DFT results

[vdW-DF3-opt2] InGeSe3 (R-3): exfoliation energy = 18.7 meV/Å²
[r2SCAN+rVV10] Ba2P2S6 (P21/c): energy of formation = -1.40 eV per atom